{"formula": "FeZnO2", "sg": "P-4m2", "case": "element: Fe", "xc": "r²SCAN+U, with a core hole", "difference between the highest and lowest 2p3/2 XPS binding energies among iron sites (r2SCAN+U) [eV]": 0.00}